Computed values

At the scalar-relativistic LDA level, the Ti + In system (two neutral atoms in free space) (lowest electronic state found, relative to the separated-atom limit) (remark: not checked against measurements) shows an interaction energy at a separation of 2 Å of 0.767 eV, an interaction energy at a separation of 2.2 Å of -1.122 eV and an interaction energy at a separation of 2.4 Å of -1.915 eV.